{"compound": "orthorhombic MnAlSn", "space_group": "Pnma", "system": "ε_biax = +0.8% in the (001) plane", "method": "DFT-HSE06", "longest Mn–X distance (X = first-shell neighbor) [Å]": 3.285, "relative change in the (001) interplanar spacing [%]": -0.868}